Computed values

PBE gives a 2D sheet of SnI2 an in-plane ⟨Y_2D⟩ of 14.79 N/m.
PET-OMAD-S (machine-learned potential) gives a 2D sheet of HfZrSnSe6 an in-plane ⟨Y_2D⟩ of 50.34 N/m.
PBE predicts that a sheet of WSSe has an in-plane ⟨Y_2D⟩ of 127.4 N/m.
GFN1-xTB (tight binding) predicts that a 2D sheet of WMoS3Se has an in-plane ⟨Y_2D⟩ of 94.28 N/m.
MACE-MPA-0 (machine-learned potential) predicts that a sheet of BN has an in-plane ⟨Y_2D⟩ of 173.9 N/m.
PET-OMAD-S (machine-learned potential) gives a sheet of Ge2In2S5 an in-plane ⟨Y_2D⟩ of 88.12 N/m.
PET-OMat-S (machine-learned potential) predicts that a 2D sheet of GeSb2Se4 has an in-plane ⟨Y_2D⟩ of 54.70 N/m.
PET-OMAD-S (machine-learned potential) gives a 2D sheet of WTaSTe3 an in-plane ⟨Y_2D⟩ of 72.59 N/m.
PW91 predicts that a 2D sheet of PbBr2 has an in-plane ⟨Y_2D⟩ of 14.13 N/m.
PET-MAD-S 1.6 (machine-learned potential) gives a sheet of WSeTe an in-plane ⟨Y_2D⟩ of 80.89 N/m.
PET-OMat-S (machine-learned potential) predicts that a 2D sheet of SnS has an in-plane ⟨Y_2D⟩ of 45.02 N/m.
PBEsol predicts that a 2D sheet of BiCl3 has an in-plane ⟨Y_2D⟩ of 6.89 N/m.
LDA predicts that a 2D sheet of MoSeTe has an in-plane ⟨Y_2D⟩ of 105.9 N/m.
PET-MAD-S 1.6 (machine-learned potential) predicts that a 2D sheet of Ti4N4Cl3Br has an in-plane ⟨Y_2D⟩ of 141.9 N/m.
GFN1-xTB (tight binding) predicts that a 2D sheet of PtS2 has an in-plane ⟨Y_2D⟩ of 50.72 N/m.
PBE+D3(BJ)-ATM gives a 2D sheet of Au2SO4 an in-plane ⟨Y_2D⟩ of 27.52 N/m.
PET-MAD-S 1.6 (machine-learned potential) predicts that a sheet of ReSeTe has an in-plane ⟨Y_2D⟩ of 4.36 N/m.
SevenNet-l3i5 (machine-learned potential) gives a 2D sheet of Sc2SeTe2 an in-plane ⟨Y_2D⟩ of 55.02 N/m.
PBE+D3(BJ) gives a 2D sheet of InSe an in-plane ⟨Y_2D⟩ of 49.89 N/m.
PBEsol predicts that a sheet of PtO2 has an in-plane ⟨Y_2D⟩ of 137.8 N/m.
PBE gives a 2D sheet of WS2 an in-plane ⟨Y_2D⟩ of 142.4 N/m.
PBEsol predicts that a 2D sheet of Bi has an in-plane ⟨Y_2D⟩ of 26.26 N/m.
PET-OMat-S (machine-learned potential) gives a 2D sheet of PbI2 an in-plane ⟨Y_2D⟩ of 13.10 N/m.
r²SCAN+SOC predicts that a 2D sheet of GaTe has an in-plane ⟨Y_2D⟩ of 62.70 N/m.